Computed values

When the (110) surface of TiNb (I4/mmm) (11.4 Å film) is calculated with HSE, the work function Φ is 3.38 eV. When Li substituting for Al in PdAl2 (Fm-3m) (1 in 32) is calculated with GGA-PBEsol (remark: doubtful), the average DOS within approximately ±0.4 eV of the Fermi level is 0.361 states/eV per atom. We ran HSE on TiPdSi (No. 189) and found that its average DOS within approximately ±0.2 eV of the Fermi level is 0.394 states/eV per atom. When the (010) surface of SrCO3 (P21/m) (10.1 Å film) is calculated with TPSS, the theoretical lowest direct bandgap is 4.355 eV. We ran GGA-PBEsol on La2IrPd (No. 123) and found that its average DOS within approximately ±0.4 eV of the Fermi level is 0.609 states/eV per atom. When the (110) surface of Sc4RuAg3 (P4/mmm) (9.2 Å film) is calculated with HSE, the theoretical energy band gap is 0.00 eV. When FeTa2O6 (C2/m) is calculated with r²SCAN, the electron band mass is 1.82 m_e. We ran BLYP on Rh replacing Cu (Rh_Cu) in triclinic CuWO4 (1 in every 4 substituted) (remark: not the ground state; doubtful: the moment doesn't fit the electron count, so bands are partly filled on this k-mesh) and found that its net μ_spin per cell is 1.356 μB and its largest local spin magnetic moment μ_spin is 0.442 μB. When Ag replacing Ti (Ag_Ti) in cubic Laves phase TiCo2 (1 in every 16 substituted) is calculated with LDA, the average DOS within approximately ±0.4 eV of the Fermi level is 1.386 states/eV per atom. When Ge3Si3N8 (No. 9) is calculated with MACE-MPA-0 (machine-learned potential), the bulk modulus is 183 GPa. We ran r²SCAN on Na replacing Ba (Na_Ba) in BaGaBO3F2 (No. 176) (1 in every 6 substituted) and found that its net μ_spin per cell is 1 μB and its largest local spin magnetic moment μ_spin is 0.070 μB. When In replacing Pd (In_Pd) in Hf4PdGa (No. 124) (1 in every 4 substituted) is calculated with GGA-PBEsol, the energy of substitution is 1.43 eV.